Crystal & Functional & Remark & Change in surface stress [N/m] \\
\hline
Si(111) terminated with 2/3 Cl and 1/3 F & VASP (PBE) & counted from the hydrogen-terminated face & -0.322 \\
⅔ Cl + ⅓ NC on Si(111) at −1% strain & PBEsol & counted from the hydrogen-terminated face & -0.257 \\
⅔ H + ⅓ OH on diamond (111) at −0.7% strain & our DFT code (LDA) & counted from the hydrogen-terminated face & -0.208 \\
−3% strained C-terminated 3C-SiC(111) surface functionalized with ⅔ CN and ⅓ As & PBEsol & counted from the hydrogen-terminated face & -5.89 \\
germanium (111) surface strained by +3% with arsenic, fluorine and antimony each occupying a third of the sites & VASP (PBE) & counted from the hydrogen-terminated face & 0.470 \\
(111) C face of zinc-blende SiC strained by +2.6% with CCH, CN and hydrogen each occupying a third of the surface sites & PBEsol & counted from the hydrogen-terminated face & -0.667 \\
Ge(111) terminated with 2/3 CH$_{3}$ and 1/3 H & PBEsol & counted from the hydrogen-terminated face & 0.0140 \\
diamond C(111) (θ_H = ⅔ ML, θ_F = ⅓ ML) under an applied strain of −1% & our DFT code (LDA) & counted from the hydrogen-terminated face & 0.155 \\